Q: What does DFT-HSE06 give for Cd_Al in w-aluminium nitride (charge 0, spin 1/2, about C3v symmetry, nucleus: Al with 4 N at 1.87 to 1.90 Å, 1.9 Å from the atom with the most spin, mean of 3 alike) (remark: the isotropic part lacks core polarization)?
A: The isotropic hyperfine parameter a for ²⁷Al is -22.3 MHz and the b(²⁷Al) = (A_∥ − A_iso)/2 is 0.75 MHz.